(NH3)2·H2O [P21/c] | r2SCAN+rVV10 | formation energy per atom: -0.56 eV/atom
GeIrS4 [C2/m] | r2SCAN+rVV10 | spectral width of the indefinite-permittivity range: 0.00 eV | ⟨ε2^inter⟩ (800–2500 nm): 7.2
GeIrSe [P21/c] | r²SCAN | calculated VBM–CBM gap: 1.00 eV
U2CeO6 [Immm] | r2SCAN+U | volume-specific absorption cross-section σ_abs/V of a small sphere in H₂O (400–700 nm): 2.2 μm²/μm³ | volume-specific absorption cross-section σ_abs/V of a small sphere in H₂O (700–1350 nm): 3.4 μm²/μm³
Zr4CSb2N [P-3m1] | r²SCAN | Vzz(N): -0.49 ×10²¹ V/m² | nitrogen electric field gradient (EFG) asymmetry parameter: 0.00 | magnitude of the N quadrupole coupling constant: 0.242 MHz | highest N NQR frequency: 0.182 MHz
yttrium metaphosphate [Cc] | r2SCAN shifted to the HSE06 gap | direct optical absorption onset E_onset at 1 μm⁻¹: 8.48 eV | calculated energy difference ΔE (absorption onset minus band gap): 0.82 eV | direct optical absorption onset E_onset at 10 μm⁻¹: 8.65 eV | direct-transition absorption coefficient α(589 nm): 0.00 per μm | ideal solar cell efficiency for a 0.5 μm thick absorber with direct absorption only: 0.0 %
Zn6AuCa2 [P-3m1] | r²SCAN | shortest Zn–Zn distance: 2.57 Å | shortest Au–Zn distance: 2.69 Å | shortest Ca–Zn distance: 3.08 Å
CrYOSe2 [C2/m] | HSE06 | calculated minimum direct energy gap: 1.16 eV
NbSe4 [P4/mcc] | HSE06 | calculated VBM–CBM gap: 0.00 eV
Ga6Rh [C2/c] | r²SCAN | spectral width of the indefinite-permittivity range: 0.00 eV | ⟨ε2^inter⟩ (800–2500 nm): 64
Ir4Lu5Si10 [P4/mbm] | r²SCAN | lutetium 5d occupation number per atom: 2.3 | lutetium 5d band centre (filled states only, Fermi level at zero): -3.41 eV | lutetium 4f occupation number per atom: 14 | lutetium 4f band centre (filled states only, Fermi level at zero): -4.83 eV | iridium 5d occupation number per atom: 8.1 | iridium 5d band centre (filled states only, Fermi level at zero): -3.80 eV
ZrRb2Cl2F4 [C2/m] | r²SCAN | splitting of the top two valence bands: 0.00 eV
Zn3Au4AgCa2 [P-4m2] | r²SCAN | N(EF) with SOC: 0.36 per eV per atom
Sr2PI [R-3m] | r2SCAN+rVV10 | calculated SOC-corrected minimum direct gap: 1.91 eV
Sn2Au3La [Immm] | r²SCAN | volume-specific absorption cross-section σ_abs/V of a small sphere in H₂O (400–700 nm): 19 μm²/μm³ | volume-specific absorption cross-section σ_abs/V of a small sphere in H₂O (700–1350 nm): 3.6 μm²/μm³
BiBaAsO6 [P312] | r²SCAN | bulk modulus K: 95 GPa
VAg2CsSe4 [Ama2] | r2SCAN+rVV10 | selenium 4p occupation number per atom: 4.7 | DOS-weighted average of E − E_VBM over occupied Se 4p states: -2.65 eV
Al2Ga6Ag [P-6m2] | r²SCAN | shortest Ga–Ga distance: 2.63 Å | shortest Ga–Al distance: 2.83 Å | shortest Ag–Ag distance: 2.89 Å
Sc4Co2Sn5 [P2/m] | r²SCAN | Vzz(Co): 6.30 ×10²¹ V/m² | cobalt electric field gradient (EFG) asymmetry parameter: 0.71 | magnitude of the Co quadrupole coupling constant: 64.0 MHz | highest Co NQR frequency: 13.0 MHz
Ir2MnMo [P4/mmm] | r²SCAN | mean Bader atomic volume of molybdenum: 12.6 Å^3 | mean Bader atomic volume of manganese: 9.8 Å^3 | mean Bader atomic volume of iridium: 17.0 Å^3
ScAgS2 [R3m] | r²SCAN | bulk modulus K: 73 GPa
RuNb4Ti4 [Fmmm] | r²SCAN | reflectivity at 450 nm: 55 % | reflectivity at 550 nm: 57 % | reflectivity at 633 nm: 58 % | reflectivity at 650 nm: 59 %
Pd7La3Si4 [C2/m] | r²SCAN | formation energy per atom: -0.88 eV/atom
NiTi2Hf [P4/mmm] | r²SCAN | reflectivity at 450 nm: 47 % | reflectivity at 550 nm: 54 % | reflectivity at 633 nm: 62 % | reflectivity at 650 nm: 63 %